First-principles data

monoclinic tin zirconium niobium sulfide (SnZrNb<sub>2</sub>S<sub>8</sub>) (P2/m), Nb<sub>i</sub><sup>0</sup> defect, 24-atom cell, chemical potentials of the pure elements
functional: HSE06+D3(BJ)
remark: doubtful: it includes the strain energy of another functional's geometry
defect formation energy: -1.77 eV

Ba2In2AsP (Pmn21)
functional: DFT (LDA)
density of states within about 0.4 eV of the Fermi level: 0.219 states/eV per atom

hexagonal tantalum manganese silicide (Ta<sub>2</sub>Mn<sub>3</sub>Si) (P6<sub>3</sub>/mmc), (10-10) facet, t<sub>film</sub> = 8.3 Å
functional: PET-OMat-S (machine-learned potential)
surface energy: 2.84 J/m²

cubic intermetallic Ba<sub>2</sub>Au (110) surface (Fd-3m), t<sub>film</sub> = 11.6 Å
functional: hybrid DFT (HSE06)
remark: doubtful: it includes the strain energy of another functional's geometry
surface energy: 0.40 J/m²

monoclinic iridium indium oxide (IrInO<sub>4</sub>) (P2<sub>1</sub>/c), In<sub>Ir</sub><sup>0</sup> defect, 24-atom cell, chemical potentials of the pure elements
functional: DFT (PBEsol)
defect formation energy: -0.17 eV

Cs2RbGaF6 (Fm-3m), (110) surface, 12.9 Å film
functional: hybrid DFT (HSE06)
ionization potential: 8.35 eV

tetragonal Cd<sub>4</sub>Sn<sub>4</sub>Se<sub>5</sub>STe<sub>2</sub> (I4mm)
functional: BEEF-vdW
density of states within about 0.4 eV of the Fermi level: 0.188 states/eV per atom

hexagonal intermetallic Hf<sub>5</sub>In<sub>3</sub> (P6<sub>3</sub>/mcm), Zr<sub>Hf</sub> defect (8-fold site), substitution level 1/20
functional: hybrid DFT (HSE06)
remark: doubtful: it includes the strain energy of another functional's geometry
substitution energy: -0.23 eV

tetragonal intermetallic Ca<sub>4</sub>MgAg<sub>3</sub> (P4/mmm), Ag<sub>Mg</sub><sup>0</sup> defect, 32-atom cell, chemical potentials of the pure elements
functional: DFT (r2SCAN)
defect formation energy: -0.70 eV

triclinic chromium osmium sulfide (Cr<sub>3</sub>OsS<sub>4</sub>) (P-1)
functional: PBEsol+DMFT
largest lasting moment of a d shell in the paramagnet: 0.264 μB
largest instantaneous moment of a d shell: 2.006 μB
mass enhancement of the quasiparticles: 1.192

monoclinic magnesium hafnium titanium nitride (Mg<sub>3</sub>HfTi<sub>2</sub>N<sub>6</sub>) (C2/m), S<sub>N</sub> defect (site 2 of 2), substitution level 1/18
functional: hybrid DFT (HSE06)
remark: doubtful: it includes the strain energy of another functional's geometry
substitution energy: 1.77 eV

monoclinic magnesium cadmium mercury sulfide (MgCdHg<sub>4</sub>S<sub>6</sub>) (Cm)
functional: DFT (PBEsol)
volume: 24.9 Å³ per atom

monoclinic yttrium palladium arsenide (YPdAs<sub>2</sub>) (C2/m)
functional: DFT (r2SCAN)
lattice constant a: 5.733 Å
lattice constant b: 5.733 Å
lattice constant c: 10.01 Å

La4Ni4FeRu3Al8 (I-42m)
functional: PBEsol+DMFT
largest lasting moment of a d shell in the paramagnet: 1.045 μB
largest instantaneous moment of a d shell: 1.962 μB
mass enhancement of the quasiparticles: 1.339

Be2Zn3SSe4 (I-4m2), (100) surface, 7.6 Å film
functional: HISS
electron affinity: 2.92 eV

monoclinic Ni<sub>3</sub>Sb<sub>2</sub>As<sub>2</sub> (P2<sub>1</sub>/c)
functional: PET-OMat-S (machine-learned potential)
shear modulus (Hill average): 39.79 GPa
Young's modulus (Hill average): 105.5 GPa
Poisson's ratio (Hill average): 0.326
longitudinal speed of sound in a polycrystal: 4.463 km/s
transverse speed of sound in a polycrystal: 2.266 km/s
elastic Debye temperature: 291.6 K